Calculated properties

BaMgAlSn2 (I-4m2) by DFT-r2SCAN -> states at Fermi level with spin-orbit coupling 0.42 per eV per atom
orthorhombic Ti3Pd2Pt3 (No. 71) by DFT-r2SCAN -> permittivity at 633 nm (ε1) 9.0, permittivity at 633 nm (ε2) 23
hexagonal Ba5Re3O15Br (No. 185) by DFT-r2SCAN -> elastic constant (C11) 94.1 GPa, elastic constant (C12) 40.4 GPa, elastic constant (C13) 41.7 GPa, elastic constant (C33) 89.5 GPa, elastic constant (C44) 22.9 GPa
orthorhombic BaAg3Ga (No. 74) by DFT-r2SCAN -> unscreened plasma energy of free electrons 3.33 eV, least unscreened plasma energy over polarisations 3.25 eV, lowest plasmon 8.09 eV, plasmonic quality −ε1/ε2 at 633 nm 0.39, sunlight absorbed by an opaque piece 39 %, daylight through a 10 nm film 32 %
FrCoCl3 (P63/mmc) by r²SCAN+U+rVV10 -> formation energy -1.59 eV/atom
NiFeTeO6 (P42nm) by r²SCAN+U -> field gradient Vzz (Ni) -8.17 ×10²¹ V/m², field gradient's asymmetry (Ni) 0.01, quadrupole coupling size (Ni) 32.0 MHz, highest NQR line (Ni) 16.0 MHz, field gradient Vzz (Fe) -3.73 ×10²¹ V/m², field gradient's asymmetry (Fe) 0.65
monoclinic LaU2O7 (No. 11) by DFT-HSE06 -> sizes of the largest moments within atomic spheres (U) 0.86 μB
orthorhombic Pd3Cu2Al (No. 65) by DFT-r2SCAN -> mean interband ε2 from 800 to 2500 nm 33
Ta2Ga3Al3 (P-4m2) by DFT-r2SCAN -> interband ε2 (3 eV) 29, interband ε2 (5 eV) 17
orthorhombic K3Eu(BO3)2 (No. 58) by DFT-r2SCAN -> magnetisation 0.38 T
monoclinic B3AsO6 (No. 15) by DFT-r2SCAN -> formation energy -2.13 eV/atom
tetragonal TaNb2Ir (No. 131) by DFT-r2SCAN -> formation energy -0.51 eV/atom